DFT-PBE gives B20 CoSi [#198] (on the lattice of CoGe) a lowest optical phonon at the zone centre (negative if imaginary) of 108.9 cm⁻¹. rev-vdW-DF2 predicts that HfPdSe4 [P2/m] (-3% biaxial strain in the (100) plane) has a density of states within about 0.2 eV of the Fermi level of 0.336 states/eV per atom, an energy relative to the unstrained cell of 11.62 meV/atom and a mean in-plane stress, positive in tension of -2.521 GPa. DFT-HSE06 predicts that In4Al2As5Sb [Cm] has a calculated smallest direct gap of 0.938 eV. PET-MAD-S 1.6 (machine-learned potential) gives Ga2NAs [P3m1] (-2.4% biaxial strain in the (0001) plane) a volume of 16.1 Å³/atom. BLYP predicts that In$_{2}$GaAlN$_{4}$ [#8] (+0.75% uniaxial strain along [100]) has a mean electron effective mass of 0.12 m_e. r2SCAN+D3(BJ) gives ZnGa$_{2}$S$_{4}$ [#111] (remark: doubtful: it includes the strain energy of another functional's geometry) an energy relative to the I-4 structure of 6.22 meV/atom. DFT-PBE predicts that Pb$_{2}$STe [#156] (remark: doubtful: it includes the strain energy of another functional's geometry) has a formation energy of -0.39 eV/atom. PET-OMat-S (machine-learned potential) gives Ga$_{3}$AlP$_{2}$As$_{2}$ [#25] (-1% uniaxial strain along [001]) an energy relative to the unstrained cell of 0.520 meV/atom and a uniaxial stress, positive in tension of -0.753 GPa.